r2SCAN run on Sn2Ga2Au2Pt [C2/m] finished: per-atom electron population of the occupied Pt(5d) states = 9.0, barycentre of the filled part of the Pt 5d band referenced to the Fermi energy = -3.85 eV, per-atom electron population of the occupied Au(5d) states = 9.6, barycentre of the filled part of the Au 5d band referenced to the Fermi energy = -5.14 eV, per-atom electron population of the occupied Ga(4s) states = 1.3, barycentre of the filled part of the Ga 4s band referenced to the Fermi energy = -6.30 eV
r2SCAN run on GaIrLi2 [F-43m] finished: R at λ = 450 nm = 59 %, R at λ = 550 nm = 66 %, R at λ = 633 nm = 64 %, R at λ = 650 nm = 66 %